First-principles data

Within rev-vdW-DF2, ScHBr2 [P63/mmc, hexagonal] is found to have an average electron effective mass of 1.50 m_e.
Within RPA@r2SCAN, L12 TiPt3 [Pm-3m] is found to have a formation energy of -0.88 eV per atom.
Within PBEsol+DMFT, A15 Mo3Si [Pm-3n] is found to have a maximum long-time d-shell magnetic moment in the paramagnetic phase of 0.032 μ_B, a max. instantaneous d moment of 1.740 μ_B and a quasiparticle mass enhancement 1/Z of 1.093.
Ni2Co2ZrMg [Imm2, orthorhombic] (1/1 SL) was studied in HSE06 (remark: doubtful: the cells may be in different spin or electronic states, so their differences needn't come from the stated change), where its magnetization M equals 0.69 μ_B/atom.
ZnAuPd2 [P4/mmm, tetragonal] was studied in PBEsol, where its average volume per atom equals 14.9 Å³/atom.
Pt6CoFe [R-3m, rhombohedral] (2/2 SL) was studied in PBEsol, where its GH equals 102.0 GPa, its Young's modulus E in the Hill approximation equals 270.5 GPa, its Hill-averaged Poisson ratio equals 0.326, its polycrystalline longitudinal sound velocity equals 4.586 km s⁻¹, its isotropic aggregate VS equals 2.329 km s⁻¹ and its Debye temperature ΘD from the average sound velocity equals 321.0 K.
Within PET-OMat-S (machine-learned potential), HfTiCo2B6 [Amm2] (1 + 1 superlattice) is found to have a formation energy of -0.69 eV per atom.
InNiCoCd [F-43m, cubic] was studied in HISS (remark: not the ground state), where its theoretical energy band gap equals 0.00 eV.
Within MACE-MPA-0 (machine-learned potential), AuAg [P4/nmm, tetragonal] (2/2 SL) is found to have an average volume per atom of 18.2 Å³/atom.
Within optPBE-vdW, W3Sn [Pm-3n] is found to have a formation energy of 0.42 eV per atom.
CoNbTaTi [F-43m, cubic] was studied in PBEsol, where its electronic density of states near the Fermi level (within about 0.4 eV) equals 0.967 states/eV per atom.
Within RPA@r2SCAN, Zn2C3 [C2/m, monoclinic] is found to have a formation energy of 0.56 eV per atom.
ZnRuPt3 [P2/c] (2 + 2 superlattice) was studied in r2SCAN, where its density equals 16.93 g/cm³, its average distance from each atom to its closest neighbor equals 2.630 angstrom, its a equals 11.32 angstrom, its lattice parameter b equals 5.521 angstrom, its c-axis lattice parameter equals 4.755 angstrom and its conventional unit cell angle β equals 97.07 degrees.
Within r2SCAN, Pt2Ir2PdV [Cm, monoclinic] (2/2 SL) is found to have an average volume per atom of 14.4 Å³/atom.
Within PBEsol, Rb2InGaAs2H2 [P3m1] (1 + 1 superlattice) is found to have an average electron effective mass of 0.06 m_e.
Within PBEsol+DMFT, IrMo3 [Pm-3n, cubic] is found to have a maximum long-time d-shell magnetic moment in the paramagnetic phase of 0.153 μ_B, a max. instantaneous d moment of 1.768 μ_B and a quasiparticle mass enhancement 1/Z of 1.111.
ScYC3N6 [Cm, monoclinic] (1/1 SL) was studied in r2SCAN, where its E_onset (α = 10 μm⁻¹) equals 3.454 eV, its reflectivity at 589 nm equals 17.13 %, its refractive index at 589 nm equals 2.413, its optical extinction coefficient at a wavelength of 589 nm equals 0.000, its refractive index at 193 nm equals 1.971 and its optical extinction coefficient at a wavelength of 193 nm equals 1.005.
Within PBEsol+DMFT, FeCrSiGe [P4/mmm, tetragonal] (2/2 SL) is found to have a theoretical energy band gap of 0.00 eV.
Within r2SCAN+D3(BJ), Al [Cmcm] is found to have an electronic density of states near the Fermi level (within about 0.4 eV) of 0.387 states/eV per atom.
Within r2SCAN, WTiSi2O8 [Pmm2, orthorhombic] (2/2 SL) is found to have an average volume per atom of 9.3 Å³/atom.
Ga2B2P3Sb [P3m1, trigonal] was studied in HSE06, where its theoretical energy band gap equals 0.00 eV.
Within vdW-DF2, Cu2V5Ta5 [Pmmm, orthorhombic] (1/1 SL) is found to have an electronic density of states near the Fermi level (within about 0.4 eV) of 1.245 states/eV per atom.
Within r2SCAN, Ta2WAl [P4/mmm] is found to have an electronic density of states near the Fermi level (within about 0.4 eV) of 0.509 states/eV per atom.
LiPdCu6 [P4/nmm] (2 + 2 superlattice) was studied in HSE03+SOC, where its electronic density of states near the Fermi level (within about 0.4 eV) equals 0.240 states/eV per atom.